Calculated properties

Li12Ge2S5 [R-3m], neutral S vacancy by r2SCAN => total magnetic moment difference (cell with one vacancy minus perfect cell) 0.00 μB
W2O7 [I-4, no. 82], (112) face by r2SCAN (remark: may be polar) => surface energy per unit area 0.80 J/m^2